Task: estimate the r2SCAN+rVV10 result for Si(100)-(2×1), with one H on each dimer atom, after replacing 3.4 H per nm² by Cl (1.18 nm² cell) (remark: from a provisional projection).
Answer: mean ICOHP in the starting surface of the silicon–silicon back bonds that remain intact, surface Si subsequently bonded to 1 added Cl -5.35 eV and bond-averaged ICOHP for intact back bonds from surface Si with 1 added Cl to neighboring Si, after modification -5.31 eV